Simulation summary

When the [Pd(NH₂OH)(H₂O)₃]2+ cation in aqueous media (square planar, singlet, ligand bound by 1 amine N, protonated at O on N; ligand, in any protonation state: hydroxylamine) is calculated with ωB97M-V/SMD//B3LYP-D4 with no outer waters, the Pd–N(amino) WBI is 0.50, the smallest WBI between Pd and a coordinated water molecule is 0.26 and the maximum Pd–OH₂ Wiberg bond index is 0.31.